DFT results

AuLiCuPSe4 (#82) by r2SCAN+SOC => mean electron mass 0.14 m_e
Fr3Cs3H2F4 (#12) by r2SCAN+D3(BJ)-ATM => mean electron mass 0.44 m_e
CaMg7SeSTe6 (#6) by DFT (PBEsol) => mean electron mass 0.20 m_e
ordered MgSi0.5Ge0.5N2 (#7) by DFT (PBEsol) => mean electron mass 0.30 m_e
HfSiGe2O8 (#10) by DFT (r2SCAN) => mean electron mass 0.44 m_e
RbScSe2 (#164) by DFT-LDA => mean electron mass 0.71 m_e
MgCd2SeSTe (#8) by DFT (PBEsol) => mean electron mass 0.12 m_e
K3Sc3Te5Se (Cm) by TM (remark: doubtful) => mean electron mass 0.62 m_e
SrCuO6I (#149) by DFT (PBEsol) => mean electron mass 2.02 m_e
ThCdNAs (#166) by r2SCAN+rVV10 => mean electron mass 0.34 m_e
RbKNa4H6 (#12) by DFT-LDA => mean electron mass 0.55 m_e
ordered Ga0.6Al0.4As0.8Sb0.2 (#160) by hybrid DFT (HSE06) => mean electron mass 0.08 m_e
Mg4VO5 (#87) by LDA+SOC (remark: not the ground state) => mean electron mass 0.36 m_e
ordered Mg0.25Cd0.75S0.5Se0.5 (#160) by r2SCAN+D3(BJ)-ATM => mean electron mass 0.15 m_e
NaBaAgHfSe4 (I-4) by DFT (r2SCAN) => mean electron mass 1.15 m_e
MgAgGaTe3 (#8) by HSE03 => mean electron mass 0.13 m_e
ordered AgHgScTe0.5S2.5 (#1) by HISS => mean electron mass 0.32 m_e
Ba2SrTi3O9 (#156) by OFR2 => mean electron mass 0.83 m_e
ordered Zn0.25Cd0.75Se0.5Te0.5 (#38) by DFT (r2SCAN) => mean electron mass 0.09 m_e
ordered Sn0.125Si0.875C (#216) by DFT (PBEsol) => mean electron mass 0.38 m_e
BiSbAlS4Cl (#8) by rVV10 => mean electron mass 0.34 m_e
KCaCoH6 (F-43m) by DFT-LDA => mean electron mass 0.75 m_e
ordered Mg0.25Cd0.75S0.5Te0.5 (#42) by DFT (PBEsol) => mean electron mass 0.11 m_e
CaAl2SnO6 (#146) by DFT-LDA => mean electron mass 0.40 m_e